Computed values

Task: estimate the hybrid DFT (HSE06) result for Zr₅Ti₇O₂₄ [Pc, No. 7].
Answer: computed direct gap Eg^dir 4.89 eV, density 5.09 g/cc and signed distance to the hull of all other phases (positive above) 28 meV atom⁻¹

Q: What does r2SCAN+rVV10 give for Mg2GaSbN4 [Pmn21]?
A: The bulk modulus is 146 GPa.

Task: estimate the DFT (r2SCAN) result for Cu₂Al₂TeSe₃ [C2, No. 5].
Answer: net magnetization 0.0 μB/atom

Task: estimate the r2SCAN+rVV10 result for AgSb₄Se₇ [P-3m1, No. 164].
Answer: shear modulus G 18 GPa and Young's modulus of elasticity 47 GPa

Q: What does RPBE give for the (102) surface of Pr5Si3 [I4/mcm] (slab: large)?
A: The ΔE_H (RPBE) is -0.88 eV.

Q: What does DFT (r2SCAN) give for a (101)-oriented Ca₇Sc₁₆RhSe₃₂ surface [P-1, No. 2] (remark: perhaps lowered by a distortion)?
A: The surface energy per unit area is 0.6 J m⁻².

Q: What does r2SCAN+U give for olivine lithium manganese arsenate?
A: The enthalpy of formation is -2.0 eV per atom.

Q: What does revTPSS give for Fe₂Ga₃ [P-3m1, No. 164]?
A: The maximum local moment m_max is 2.04 μB, the magnetization is 0.00 T, the magnitude of the spin polarisation of the Fermi-level density of states is 0.00 % and the energy advantage of parallel spin alignment over the best alternative arrangement is -14 meV per magnetic atom.

Task: estimate the an optimally tuned hybrid (PBE-based) result for perovskite ScRhO₃.
Answer: tuned short-range exact-exchange admixture 13.1 % and mean-square spread of the Wannier orbital chosen for optimal tuning 1.22 Å²

Q: What does PBEsol, with HSE06's band energies give for Mg₂ZnS₃ [Cc, No. 9] (carriers: electrons)?
A: The μe (best axis, full e–ph matrix elements) is 270 cm²/(V s), the n-type weighted mobility μn(md*/m0)^(3/2) is 33 cm²/(V s), the τm (electrons) is 39 fs, the n-type Seebeck coefficient magnitude predicted by that model for 10¹⁸ carriers/cm³ is 270 μV/K, the relative contribution of acoustic phonons to the resistivity for conduction electrons, to the nearest 5 per cent is 5 % and the electron density-of-states effective mass (HSE06) is 0.25 m₀.

Task: estimate the DFT (r2SCAN) result for a (10-12)-oriented CeCuGe surface [P6₃/mmc, No. 194].
Answer: surface energy per unit area 1.1 J m⁻²

Q: What does derived from HSE06, and from the study of self-trapping (r2SCAN, with the carrier's self-interaction removed), with any spin-orbit correction give for Be₂PN₃ [Cmc2₁, No. 36]?
A: The computed band gap (including any spin-orbit correction) minus the self-trapped hole level depth is 4.96 eV.